formula & system & theory & result \\
\hline
gas-phase abstraction MoH2Cp2 + H → MoHCp2 + H2 & - & ωB97X-D3(BJ) & Mo Hirshfeld charge (first product) 0.36 e; r(H-H) for the newly formed bond in product 2 0.76 Å; Mayer BO (new H-H bond, product 2) 1.00 \\
formation of MoOCl$_{2}$ and CH$_{3}$Cl from MoOCl$_{3}$ and CH$_{3}$ via gas-phase abstraction & - & ωB97X-D3(BJ) & Mo Hirshfeld charge (first product) 0.73 e; r_C–Cl (new bond in product 2) 1.77 Å; Mayer bond order of the second product's new carbon–chlorine bond 0.97; C Hirshfeld charge (product 2) -0.08 e \\
abstraction reaction MoF$_{5}$ + H → MoF$_{4}$ + HF in the gas phase & - & ωB97X-D3(BJ) & Mo Hirshfeld charge (first product) 1.01 e; r_H–F (new bond in product 2) 0.93 Å; Mayer bond order of the second product's new hydrogen–fluorine bond 0.97 \\
the gas-phase abstraction MoOCl3 + H → MoOCl2 + HCl & - & ωB97X-D3(BJ) & Mo Hirshfeld charge (first product) 0.73 e; r_H–Cl (new bond in product 2) 1.28 Å; Mayer bond order of the second product's new hydrogen–chlorine bond 0.99 \\
formation of MoOF$_{3}$ and CH$_{3}$F from MoOF$_{4}$ and CH$_{3}$ via gas-phase abstraction & - & ωB97X-D3(BJ) & Mo Hirshfeld charge (first product) 1.05 e; r_C–F (new bond in product 2) 1.39 Å; Mayer bond order of the second product's new carbon–fluorine bond 0.86; C Hirshfeld charge (product 2) -0.01 e \\
the gas-phase abstraction MoO2Cl2 + SiH3 → MoO2Cl + SiH3Cl & - & ωB97X-D3(BJ) & Mo Hirshfeld charge (first product) 0.86 e; r_Si–Cl (new bond in product 2) 2.05 Å; Mayer bond order of the second product's new silicon–chlorine bond 1.13; Si Hirshfeld charge (product 2) 0.34 e \\
formation of MoF$_{5}$ and CH$_{3}$F from MoF$_{6}$ and CH$_{3}$ via gas-phase abstraction & - & ωB97X-D3(BJ) & Mo Hirshfeld charge (first product) 1.08 e; r_C–F (new bond in product 2) 1.39 Å; Mayer bond order of the second product's new carbon–fluorine bond 0.86; C Hirshfeld charge (product 2) -0.01 e \\
the gas-phase reaction MoF6 + Si(NH2)3 → MoF5 + SiF(NH2)3 & second reactant: a molecular model of a K centre, which is a threefold Si with an unpaired electron; surface modeled: silicon nitride & ωB97X-D3(BJ) & Mo Hirshfeld charge (first product) 1.08 e; r_Si–F (new bond in product 2) 1.61 Å; Mayer bond order of the second product's new silicon–fluorine bond 1.09; Si Hirshfeld charge (product 2) 0.50 e \\
formation of MoO$_{2}$Cl and SiCl$_{4}$ from MoO$_{2}$Cl$_{2}$ and SiCl$_{3}$ via gas-phase abstraction & - & ωB97X-D3(BJ) & Mo Hirshfeld charge (first product) 0.86 e; r_Si–Cl (new bond in product 2) 2.02 Å; Mayer bond order of the second product's new silicon–chlorine bond 1.25; Si Hirshfeld charge (product 2) 0.34 e \\